Compound  Symmetry  Case  Functional  Remark  Result
La3P2S  P-3m1  -  DFT (PBEsol)  -  C33 118.8 GPa; C44 65.61 GPa; Poisson's ratio (Voigt–Reuss–Hill average) 0.260; polycrystalline P-wave velocity 5.143 km s⁻¹; aggregate shear-wave velocity VS 2.930 km s⁻¹; θD from elastic constants 327.2 K
Zn5AuPd4  P4/mmm  Vac_Zn× (site 2 of 3), vs. pure elements, 40 atoms/cell  MACE-MPA-0 (machine-learned potential)  -  defect formation energy 1.01 eV
AcSCl(110)  F-43m  slab thickness = 22.1 Å  HISS  -  E_vac − E_CBM 1.41 eV
In4S2Se3Te  Pm  sheet, 1 layer  r²SCAN+D3(BJ)  -  cleavage energy Ecl 0.28 J/m²
AgNiLaSi2  P4/nmm  -  PET-OMat-S (machine-learned potential)  -  V/N 17.9 Å³/atom
NbW2S4Te2  Cm  sheet, 1 layer  BEEF-vdW  -  computed band gap 0.00 eV
FrAsH  C2/m  neutral H vacancy, 36-atom cell  r2SCAN meta-GGA  -  net magnetic moment of the simulation cell (spin only) 1 μ_B; largest single-site spin moment (m_max) 0.236 μ_B
sodium bismuthide(10-10)  P-3c1  slab thickness = 13.5 Å  DFT (PBEsol)  -  WF 3.48 eV
NbRhO4(010)  P2/c  slab thickness = 17.1 Å  MACE-MPA-0 (machine-learned potential)  -  specific surface energy 0.96 J/m²
Ag4Zr  Immm  -  r2SCAN meta-GGA  -  density of states N(E) averaged over approximately EF ± 0.2 eV 0.432 states/eV per atom
Cu2Ag  Cm  Cu_Ag× (site 1 of 3), 36-site supercell  HISS  -  density of states N(E) averaged over approximately EF ± 0.4 eV 0.223 states/eV per atom
SiCo3Ge2  P6/mmm  -  PET-OMat-S (machine-learned potential)  -  V/N 13.5 Å³/atom
Pb4Ni3La4  R3  -  r2SCAN meta-GGA  -  a-axis length 9.849 Å; c lattice constant 10.41 Å
ordered Zr0.5Ti0.5SnSe4  P3m1  -  r²SCAN+D3(BJ)  -  a-axis length 3.753 Å; c lattice constant 24.65 Å
Mg6Ag2Ga  P-3m1  neutral Mg vacancy (next to 4 Ag and 10 Mg), 36-atom cell  N12-SX  -  density of states N(E) averaged over approximately EF ± 0.4 eV 0.258 states/eV per atom
ordered Ga0.5Al1.5NP(010)  Cm  slab thickness = 5.2 Å  HSE06 hybrid DFT  -  computed band gap 2.30 eV
V2HfB6(10-10)  P6/mmm  slab thickness = 4.6 Å  SevenNet-l3i5 (machine-learned potential)  -  specific surface energy 3.22 J/m²
Al3Zn  -  (110) film, approximately 8 Å thick, {100} in cubic notation, with cadmium replacing the outermost aluminum  HSE06 hybrid DFT  -  WF 4.20 eV
Li6Ba4TaNbN8  C2  -  LAK  -  computed band gap 2.96 eV
Rh4Ru(10-11)  R-3m  slab thickness = 9.2 Å  HSE06 hybrid DFT  doubtful: it includes the strain energy of another functional's geometry  specific surface energy 2.70 J/m²
Rh2BaSb(10-10)  R-3m  slab thickness = 7.8 Å  HSE06 hybrid DFT  doubtful: it includes the strain energy of another functional's geometry  specific surface energy 1.09 J/m²
Lu4SrBa2O9  R3  -  MACE-MPA-0 (machine-learned potential)  -  V/N 16.0 Å³/atom
ZnSnSbBi  R3m  (11-20) surface, 9.1 Å film  DFT-LDA  doubtful: it includes the strain energy of another functional's geometry  specific surface energy 0.53 J/m²
HfRuGa5  P4/mmm  Sc substituting for Hf, 1 in 4  r2SCAN meta-GGA  -  a-axis length 4.189 Å; c lattice constant 6.665 Å; ⟨d⟩ from the doped site to its 14 NNs 2.967 Å; change in average atomic volume 0.216 %